crystal, symmetry, system, functional, remark, result
OH-terminated amorphous Al2O3 (7.2 OH nm⁻²), -, "Mo(CO)6 adsorbed on a full inhibitor layer of methanethiol (bound by MeSH + OH* → CH3S* + H2O; 4.5 per nm²), 1.11 nm² cell", ωB97M-V//r2SCAN+rVV10, not checked against measurements; includes a rearrangement of the surface; one patch of a glass that a learned potential made; the slab has a lower form, non-dissociative adsorption energy (negative if bound) -0.76 eV
Ge, -, "substitutional yttrium atom, with the pure elements as reservoirs", HSE06, an unsure finite-size correction; a hybrid suits this metal reservoir poorly; not checked against measurements, "formation energy ΔEf with the Fermi level at the center of the bandgap 1.31 eV; energetically most favorable charge state, Fermi level halfway between VBM and CBM -1 e; defect formation energy of the -1 charge state for EF at the valence band edge 1.69 eV"
rhombohedral BaTiO3, R3m, C on Ti's site, DD-RSH-CAM, -, minimum C–O interatomic distance in charge state +4 1.27 Å; displacement of C from the lattice site in charge state +4 0.91 Å; minimum C–O interatomic distance in charge state +3 1.27 Å; displacement of C from the lattice site in charge state +3 0.86 Å; minimum C–O interatomic distance in charge state 0 1.27 Å; displacement of C from the lattice site in charge state 0 0.98 Å
tetragonal (P42/nmc) Hf0.5Zr0.5O2 with Al on 12.5% of the cation sites and F on 6.25% of the anion sites, -, "stress-free, one quasi-random Hf14Zr14Al4O60F4 cell", PBEsol, "the same calculation in r2SCAN+rVV10 missed its lab check; a more distorted form of the stress-free polar phase is lower; the tetragonal cell is distorted, and is tetragonal only on average", ΔE relative to the polar Pca2_1 phase -20.8 meV per formula unit
T-phase (P42/nmc) Hf0.5Zr0.5O2 (101) film with 5 layers of metal ions and vacuum on both sides, -, "indexed on a 3.6 × 3.6 × 5.2 Å cell, Hf and Zr in alternate planes, at +1.5% biaxial strain, bare", one-shot HSE06 on r2SCAN+rVV10 orbitals and geometries, this method missed its lab check; it may have no barrier to the lower form; only metastable; the k-mesh can miss a band edge, IE from the bulk valence band edge (P⁺ face) 8.21 eV; ionization energy from the bulk VBM at the negative polar surface 8.28 eV
HfO2 with the monoclinic P21/c structure and dual cation substitution by Lu (6.25%) and Ta (6.25%), -, "stress-free, one quasi-random Hf28Lu2Ta2O64 cell", r2SCAN, not checked against measurements, tr(ε∞)/3 4.58
Pt(111) + 7.5 I/nm² (adsorbed on the bare surface), -, "removal of one surface atom as PtI(g), 0.80 nm² cell", r2SCAN+rVV10, "not checked against measurements; a rebuilt layer, which a real surface needn't reach; an upper bound", "lowest-energy removal cost among the sites examined, any ligands taken off the surface 5.05 eV"
the reaction Ru(CH2CHCH2)(CH2CHCH)(cod)* → Ru(CH2CHCH2)(cod)* + CH2CHCH* on Ru(0001), -, "cod: 1,5-cyclooctadiene", rev-vdW-DF2, -, "r(Ru···C) of the scissile bond in the transition structure 2.96 Å; imaginary frequency of the transition state (magnitude, rigid slab) 32 cm⁻¹; q_Bader(ads) at the TS -0.86 e; zero-point energy correction to the forward activation energy -0.01 eV"
freestanding GaN thin film with (11-20) orientation and 10 cation layers derived from the wurtzite structure (P63mc), -, with 3 H2O taken up on each face per 29 Å² cell, one-shot HSE06 on r2SCAN+rVV10 orbitals and geometries, not checked against measurements; some molecules are loosely bound and turn easily; sensitive to the arrangement of H; the k-mesh can miss a band edge, ionization energy of the surface with the higher vacuum level 6.52 eV; IE (lower-E_vac face) 6.42 eV; χ (face with higher E_vac) 3.01 eV; electron affinity of the surface with the lower vacuum level 2.91 eV; calculated band gap (counting any surface states) 3.51 eV
elementary step AlH(CH3)2Cl* + TiCl3* → Al(CH3)2Cl* + TiHCl3* on Al-terminated Al3Ti(110), -, -, rev-vdW-DF2, this method puts whole depositions too far uphill; an adsorbate has partly split, ΔrE for separately adsorbed species -0.22 eV
bare amorphous HfO2 surface, -, "inhibitor layer of butanethiol (bound by BuSH → C4H9S* + H*), 1.19 nm² cell", optB88-vdW//r2SCAN+rVV10, r2SCAN+rVV10 missed its lab check on layers' densities and losses; one more molecule would fit; one patch of a glass that a learned potential made, reaction energy per newly adsorbed molecule as the surface density rises from 0 to 0.8 molecules/nm² -2.11 eV; reaction energy per newly adsorbed molecule as the surface density rises from 0.8 to 1.7 molecules/nm² -1.71 eV
gas-phase reaction Al(N(CH3)2)F2 → AlHF2 + CH3NCH2, -, -, transition-state theory on ωB97M(2)//PBE0-D3(BJ) with Lindemann falloff, the same calculation in ωB97M-V missed its lab check on main-group rates; the saddle lies below the separated products, log10 of the first-order rate constant in s⁻¹ at 300 °C under 100 Pa of N2 -2.2
monoclinic Ga2O3, -, "carbon–hydrogen complex (C_O–H_i), charge +1, on the O site with 3 Ga at 1.84 to 1.94 Å, atom: Ga with 5 O at 1.95 to 2.23 Å and 1 C at 1.98 Å, 2.0 Å from the defect", r2SCAN ΔSCF, "such values missed their lab check, which had only other elements", Ga 2p core-level shift relative to the same site in the perfect crystal -0.17 eV; Ga 2p core-level binding energy shift relative to the average over Ga sites in the perfect crystal -0.22 eV; initial-state contribution to the Ga 2p core-level shift relative to the same site in the perfect crystal 0.06 eV; final-state term of the Ga 2p CLS (referenced to the equivalent site in the defect-free bulk) -0.23 eV
rhodium cluster (n = 2) on a bare MgO(100) substrate, -, "lowest form found, unreacted with the surface", r2SCAN+rVV10, this method missed its lab check, "energy released per atom when isolated adatoms aggregate into the cluster (positive if exothermic) 0.89 eV; binding energy of one atom to the rest of the adsorbed cluster, relative to an isolated adatom (positive if bound) 1.79 eV; excess energy per atom relative to the bulk metal 3.38 eV; E_bind per atom, free-atom reference (positive = stable) 2.41 eV"
conversion of [MoO3(C2H4NO2)(OH)]²⁻ and C2H5NO2 to [MoO3(C2H4NO2)2]²⁻ and H2O in the aqueous phase, -, "ligand, in any protonation state: glycinate", PBE0-D3(BJ)/SMD//B3LYP-D4 with 12 explicit outer waters, "not checked against measurements, and ωB97M-V/SMD's mean absolute error on binding constants is 1.8 log units", decimal logarithm of the equilibrium constant K at 25 °C 3.6
gaseous Al(EtCp)Me, -, name: (ethylcyclopentadienyl)(methyl)aluminium, ωB97X-D3(BJ), -, zero-point energy correction 4.804 eV